Computed values

[r2SCAN] gallium(III) phosphide (F-43m, cubic), interstitial Zn at the Ga core of the 30° Shockley partial, Burgers vector 1/6⟨112⟩, line along ⟨110⟩, glide plane (111), core structure: glide set, with its core atoms paired along the line, one defect per 15.4 Å of line (remark: this method missed its lab check in Si): dislocation binding energy for a Fermi level 0.42 eV above the valence band maximum, positive if attractive = 1.38 eV, dislocation binding energy for a Fermi level 1.47 eV above the valence band maximum, positive if attractive = 1.65 eV
[LC-ωPBE-D3(BJ)/SMD//B3LYP-D4] Ti-O bond breaking by H2O2(aq), without O-O scission, in TiO2 modeled as a Ti(OH)F2-OTi(OH)3 cluster, 3 further explicit waters, etchant at 1 mol/L, a path on which the metal first binds the new group (remark: this method missed its lab check; includes the metal's uptake of water; the metal may hold too few waters; forms with a further bridge, which can be much lower, were left out): G_rel of the reactant complex (RC) at 25 °C, with the infinitely separated reactants set to zero = -11.8 kJ/mol, Gibbs energy of activation Δ‡G for TS1 measured from the isolated reactants (formation of the Ti-O bond, 25 °C) = 6.4 kJ/mol, G(first intermediate) − G(separated reactants) at 25 °C (intermediate with the bond intact and a new non-water group on the metal) = -6.8 kJ/mol, ΔG of TS2 vs. separated reactants (H transfer, 25 °C) = -8.2 kJ/mol, Gibbs free energy of the second intermediate (bond intact, new non-water ligand on the metal) relative to the separated reactants at 25 °C = -27.1 kJ/mol, ΔG(TS3, 2 H transfers) vs. separated reactants at 25 °C = -19.9 kJ/mol
[r2SCAN with half a core hole] glassy Ga2O3, O atom (neighbours Ga at 1.83 Å (which has 4 O), Ga at 1.85 Å (4 O), Ga at 1.86 Å (5 O); 2.79 Å from the defect) at an O vacancy (charge +2; the missing O was bonded to 2 Ga; nearest metals Ga at 2.5 Å, Ga at 2.9 Å, Ga at 3.2 Å, Ga at 3.4 Å and Ga at 3.6 Å) (remark: such values missed their lab check; a learned potential made the glass; includes a lasting rearrangement of the glass): O K-edge XAS onset shift vs. the same atom in the defect-free structure = 0.26 eV, change in oxygen K-edge X-ray absorption centroid energy from that of the same atom without the defect = -0.21 eV
[r2SCAN+rVV10] TiO2 with an amorphous structure, reaction Ti-O + HCl → Ti-Cl + H-O of one molecule with one Ti-O bond, at one 1.92 Å bond picked for a low transition state, with the attacked Ti bonded to 5 O, and the leaving O to 3 Ti at angles of 101° and 131° to the bond (remark: a learned potential made the glass): zero-point energy correction to the pre-reaction complex energy (relative to the free gas and the empty glass) = 0.06 eV
[r2SCAN+rVV10] bare (110)-oriented Mo, band of the symmetric Mo-Si stretch of SiH bonded to three Mo (one mode per cell) at the reacting site before the step Cl* + SiH3* → SiH3Cl (earlier: SiH3Cl dissociates at its bond to Cl), 1.1 nm² cell: d_avg of the bonds involved in the stretching mode = 2.536 Å, Cartesian interatomic force constant along the bond = 5.3 eV/Å²
[r2SCAN+rVV10] polar orthorhombic (Pca21) Hf0.5Zr0.5O2 with Ge on 6.25% of the cation sites and Ce on 6.25% of the cation sites, stress-free, one quasi-random Hf14Zr14Ge2Ce2O64 cell, uniform polarization reversal through the tetragonal structure: volume per cation site (TS) = 34.04 Å³, calculated bandgap (at the transition state) = 2.3 eV
[RPBE on r2SCAN geometries] Ni2Al3 (P-3m1, trigonal), beryllium diffusing by the vacancy mechanism, on Al's site, paired with a vacancy of Al, rich limits set by the pure elements or spontaneous vacancies, ignoring other compounds (remark: the same calculation in r2SCAN missed its lab check; an upper bound; diffusion in real samples may be far faster): Ea for diffusion, equilibrium cv, Ni-rich = 2.77 eV, Ea for diffusion, equilibrium cv, Al-rich = 3.76 eV
[HSE06] wurtzite gallium(III) nitride (P6_3mc, hexagonal), (Fe_Ga + As_N) complex, charge 0, spin 5/2, about C3v symmetry, nucleus: Ga with 3 N at 1.93 to 1.94 Å and 1 As at 2.27 Å, 3.8 Å from the atom with the most spin, mean of 3 alike (remark: the isotropic part lacks core polarization): Fermi contact term for ⁶⁹Ga = 6.32 MHz, axial hyperfine coupling constant b of ⁶⁹Ga (with A∥ = a + 2b) = 1.38 MHz
[HSE06 ΔSCF on r2SCAN geometries] amorphous oxide of In and Ga in the atomic ratio 1:2, O atom (neighbours Ga at 1.80 Å (which has 4 O), Ga at 1.86 Å (4 O), In at 2.22 Å (5 O)), defect-free, quenched sample 8 (remark: not checked against measurements; a learned potential made the glass): O 1s core-level binding energy shift relative to the O average in the defect-free film = -0.21 eV
[r2SCAN ΔSCF on r2SCAN+rVV10 geometries] pristine (0001) facet of β-phase Si3N4, surface N atom (bonded to H and 2 Si; 0.3 Å below the adsorbate-free surface's top heavy atom) beside reacted C2H6 (split into C2H5 (on Si) and H (on N)), coverage 0.67 per nm² (remark: its lab check passed, but had no case like this; the surface is metastable, as it has a lower form; other products may be lower): BE(N 1s) relative to E_vac of the surface prior to adsorption (single-line experimental calibration) = 404.23 eV, XPS chemical shift of N 1s from the substrate component = 1.59 eV, N 1s core-level shift excluding final-state screening, relative to the same line of the substrate = 1.26 eV, final-state relaxation term in BE(N 1s) − BE(substrate N 1s) = 0.33 eV
[r2SCAN+rVV10] vacuum-separated ZrO2 (001) slab containing 6 cation planes and constructed from the non-centrosymmetric orthorhombic structure (space group Pca2_1), polar axis c, 1×2 cell, with 2 × (OH⁻ added on the positive face and H⁺ added on the negative face), doped with 2 Sm for Zr and 1 O vacancy per 53 Å² cell, dopants in the middle layers (remark: not checked against measurements; the doped film is only metastable): mean Δ bond vector, doped vs undoped, cation layer 1 from the positive end of the polarization = 0.03 Å, mean Δ bond vector, doped vs undoped, cation layer 2 from the positive end of the polarization = 0.05 Å, mean Δ bond vector, doped vs undoped, cation layer 3 from the positive end of the polarization = 0.18 Å, mean Δ bond vector, doped vs undoped, cation layer 4 from the positive end of the polarization = 0.39 Å, mean Δ bond vector, doped vs undoped, cation layer 5 from the positive end of the polarization = 0.54 Å, mean Δ bond vector, doped vs undoped, cation layer 6 from the positive end of the polarization = 0.50 Å
[G0W0@ωB97X-D3(BJ)//ωB97X-D3(BJ)] gaseous Sn(OtBu)2, name: bis(tert-butoxo)tin: binding energy of the occupied level numbered 1 from the HOMO, degenerate sets counted once = 9.1 eV
[r2SCAN+rVV10] Si2N2O with an amorphous structure, reaction Si-O + CH3OH → Si-OCH3 + H-O of one molecule with one Si-O bond, at one 1.63 Å bond picked for a low transition state, with the attacked Si bonded to 3 O and 1 N, and the leaving O to 2 Si at an angle of 122° to the bond, with the molecule beside it, before it reacts (remark: a learned potential made the glass): Si–O distance (attacked atom to leaving atom) = 1.70 Å, distance of the molecule's oxygen atom from the attacked silicon atom = 1.80 Å, distance between the O of the molecule and the transferred H = 0.98 Å, O(leaving)–H(transferred) distance = 2.07 Å
[r2SCAN] amorphous In-Ga oxide (In:Ga = 1:1), Ga atom (neighbours O at 1.84, 1.88 and 1.90 Å; H at 1.54 Å; nearest metal In at 3.02 Å; 1.54 Å from the defect) at an O vacancy with one H 3.7 Å away (charge -1; as H on metal; the missing O was bonded to 1 In and 2 Ga; the metals nearest to the vacant site are In at 1.5 Å, In at 2.0 Å, In at 2.4 Å, In at 3.3 Å and Ga at 3.3 Å) (remark: not checked against measurements; a learned potential made the glass; it may ionize in a larger cell; metals trap two of the electrons, and in HSE06 such forms are almost never as stable as charge +1; without the cell's charged background, about 0.2 eV higher per unit of positive charge; with the core hole its sign may differ): Ga 1s BE shift (initial state only) vs. mean Ga BE of the defect-free film = -0.09 eV, ΔEB(Ga 1s, initial state) with respect to the same site in the defect-free cell = 0.03 eV
[HSE06] an In vacancy with added 3 H near the interface of amorphous HfO2 on amorphous In2O3, 3.0 Å into the amorphous In2O3 from interface 1 (remark: one site in one model): net spin moment, q = +1 = 1 Bohr magnetons, largest Hirshfeld atomic magnetic moment, on O, in charge state +1 = 0.62 Bohr magnetons
[r2SCAN+rVV10 on rescaled PBEsol geometries] TiN (Fm-3m), adsorbed atomic O on the (100) surface, unreconstructed, with the step along [010], on the vicinal (501) surface with terraces 10.5 Å wide, one O per 8.4 Å of step (remark: this method missed its lab check; a single point with large forces left, so relaxing it would change the energy): energy gain on moving from the preferred terrace site to the preferred step site (positive if more stable at the step) = 1.55 eV, change in step line energy upon O segregation from the terrace to the step edge = -183 meV/Å, log₁₀ of the step/terrace Boltzmann population ratio per site at 25 °C (lowest-energy site of each, dilute limit) = 26.2, log₁₀ of the step/terrace Boltzmann population ratio per site at 200 °C (lowest-energy site of each, dilute limit) = 16.5, log₁₀ of the step/terrace Boltzmann population ratio per site at 400 °C (lowest-energy site of each, dilute limit) = 11.6
[HSE06 on r2SCAN geometries] a-In–Ga–Zn–O with cation ratio In:Ga:Zn = 10:1:1, O atom (bonded to 2 In and 1 Ga; 2.73 Å from the defect) at an O vacancy with one H 2.3 Å away (charge -1; as H on metal; the missing O was bonded to 3 In; the metals nearest to the vacant site are In at 1.5 Å, In at 1.9 Å, In at 2.3 Å, In at 3.1 Å and In at 3.5 Å) (remark: such values missed their lab check; a learned potential made the glass; it may ionize in a larger cell; metals trap two of the electrons, and in HSE06 such forms are almost never as stable as charge +1): ¹⁷O quadrupolar coupling constant C_Q = 4.20 MHz
[HISS + transition-state theory with r2SCAN prefactors] oxygen interstitial (O_i) in amorphous In-Zn oxide with In:Zn = 1:2, mean over sites (remark: a learned potential made the glass; not checked against measurements; it may sooner change its charge at most sites; a lower hop is often missed): log10 of the lowest-barrier hop rate per second, charge 0, O-O bond passing to another pair of O, at 100 °C = -10.6, log10 of the lowest-barrier hop rate per second, charge 0, O-O bond passing to another pair of O, at 250 °C = -3.7, log10 of the lowest-barrier hop rate per second, charge 0, O-O bond passing to another pair of O, at 400 °C = 0.1
[LAK on r2SCAN geometries] amorphous oxide of Ga and Zn in the atomic ratio 5:1, Ga atom (bonded to 5 O; 3.27 Å from the defect) at an O vacancy holding one H (charge -1; as H on metal; the missing O was bonded to 3 Ga; nearest metals Ga at 1.6 Å, Ga at 1.7 Å, Ga at 2.1 Å, Ga at 3.2 Å and Ga at 3.6 Å) (remark: such values missed their lab check; a learned potential made the glass; metals trap two of the electrons): quadrupole interaction constant C_Q of the ⁷¹Ga nucleus = -15.1 MHz
[RPBE on r2SCAN geometries] ruthenium aluminide (Pm-3m, cubic), Hf_Ru center (remark: not checked against measurements): dissolution energy of Hf with elemental bulk Hf and Ru as reference states = 0.33 eV
[rev-vdW-DF2] monolayer WS2 on a polar monolayer of CuInP2S6, 2×2 on 1×1 cells, the polar layer strained to fit, the polar layer's dipole away from WS2, which lies on its side without the Cu (remark: not checked against measurements; this method probably binds layers somewhat too strongly): interlayer binding energy = 16.47 meV Å⁻²
[r2SCAN+rVV10//rev-vdW-DF2] reaction Ru(acac)3* → Ru(CH3C(O)CHC(CH2)O)(acac)2* + H* on Ru(0001) precovered with 15.7 Zn per nm², 1.59 nm² cell, acac: acetylacetonate (remark: the same calculation in rev-vdW-DF2 missed its lab check on clean surfaces' barriers): activation energy from the adsorbed reactant = 1.19 eV, transition-state energy relative to the gas-phase reactant = 0.45 eV
[r2SCAN] tantalum mononitride (P-6m2, hexagonal), free-standing 0.72 nm thick (0001) film, 5 atomic layers, both faces Ta-terminated, with 6.7 F atoms/nm² adsorbed in an ordered layer on the top face, 300 K, current along [11-20], by projection on atomic spheres (remark: magnetic here, unlike the bulk, perhaps spuriously; functionals differ widely on its moments; not relaxed again in its lowest spin state; another spin state competes): G_ads/G_total (ballistic, adsorbed F) = 0.8 %, proportion of the total ballistic conductance G_bal in atomic plane 1 from the top (a plane of tantalum) = 19.0 %, proportion of the total ballistic conductance G_bal in atomic plane 2 from the top (a plane of nitrogen) = 1.1 %, proportion of the total ballistic conductance G_bal in atomic plane 3 from the top (a plane of tantalum) = 6.9 %, proportion of the total ballistic conductance G_bal in atomic plane 4 from the top (a plane of nitrogen) = 2.6 %, proportion of the total ballistic conductance G_bal in atomic plane 5 from the top (a plane of tantalum) = 69.6 %
[r2SCAN+rVV10//rev-vdW-DF2] reaction SiH3N(CH3)2* → SiH2N(CH3)2* + H* on Si-terminated IrSi(011) (axes b < a < c) precovered with 3.8 N(CH3)2 per nm², 1.57 nm² cell (remark: the same calculation in rev-vdW-DF2 missed its lab check on clean surfaces' barriers; the layer rearranges into a higher form than its reference, and a lower one may exist; it may split as it lands): activation energy from the adsorbed reactant = 0.36 eV